Simulation summary

| Formula | Space group | Case | Functional | Remark | Result |
|---|---|---|---|---|---|
| Ga7BIn4P8As4 | Fmm2 | - | GGA-PBEsol | - | formation energy from the elements -0.24 eV per atom |
| NbV<sub>2</sub> | P6<sub>3</sub>/mmc | (10-10)-oriented surface, 13.1 Å thick film | WC | doubtful: it includes the strain energy of another functional's geometry | E<sub>surf</sub> 2.93 J m⁻² |
| FePd<sub>6</sub>W | P4/mmm | neutral Pd on the Fe site (Pd<sub>Fe</sub>), 32-atom host supercell | vdW-DF2 | - | electronic DOS in a window of about ±0.4 eV centered on the Fermi energy 0.839 states/eV per atom; spin polarization near E<sub>F</sub> -33.10 %; total spin moment per cell 12.03 μB; largest local spin magnetic moment μ<sub>spin</sub> 3.154 μB |
| Se<sub>5</sub>V | - | Nb dopant on a vanadium site (Nb<sub>V</sub>) in a sheet, 1 out of 6 | r2SCAN meta-GGA | doubtful | electronic DOS in a window of about ±0.4 eV centered on the Fermi energy 0.214 states/eV per atom |